{"compound": "Ti₂PtPdSi₄", "space_group": "Pm, no. 6", "system": "10 GPa", "method": "r2SCAN", "longest distance from Pd to its first shell of neighbours [Å]": 2.682, "change in volume [%]": -5.756}
{"compound": "PdSn4", "space_group": "Ccce", "system": "-2.25% biaxial strain in the (100) plane", "method": "PBE", "longest distance from Pd to its first shell of neighbours [Å]": 2.844, "strain normal to the (100) plane [%]": 1.889}
{"compound": "PbPdS₂", "space_group": "Imma, no. 74", "system": "8 GPa", "method": "r2SCAN", "longest distance from Pd to its first shell of neighbours [Å]": 2.311, "change in volume [%]": -13.17}
{"compound": "Rb₄Pd₃Ni₃S₈", "space_group": "C2, no. 5", "system": "(001) in-plane biaxial strain of +2%", "method": "r2SCAN", "longest distance from Pd to its first shell of neighbours [Å]": 2.366, "strain normal to the (001) plane [%]": -1.389}
{"compound": "CoPtPd₂Si₄", "space_group": "Pm, no. 6", "system": "uniaxial strain ∥ [001]: +1.5%", "method": "PBE", "longest distance from Pd to its first shell of neighbours [Å]": 2.914, "mean transverse strain [%]": -0.521}
{"compound": "CrPdOSe", "space_group": "Pm, no. 6", "system": "uniaxial strain ∥ [001]: +1.6%", "method": "LDA", "longest distance from Pd to its first shell of neighbours [Å]": 2.057, "mean transverse strain [%]": -0.811}
{"compound": "MnP-type PdSi", "space_group": "Pnma", "method": "PBEsol", "longest distance from Pd to its first shell of neighbours [Å]": 2.881}
{"compound": "PtPdTe₂Se₂", "space_group": "Pm, no. 6", "system": "uniaxial strain ∥ [010]: +1.2%", "method": "PBEsol", "longest distance from Pd to its first shell of neighbours [Å]": 2.671, "mean transverse strain [%]": -0.432}